| formula | symmetry | functional | volume [Å³/atom] |
|---|---|---|---|
| SrYPt2 | Amm2 | PET-MAD-S 1.6 (machine-learned potential) | 24 |
| CNRb | Pmmn, No. 59 | MACE-MPA-0 (machine-learned potential) | 26 |